DFT results

With r²SCAN, we obtain for tetragonal intermetallic Ti3Sn (P4/mmm) a volume of 17.9 Å³ per atom.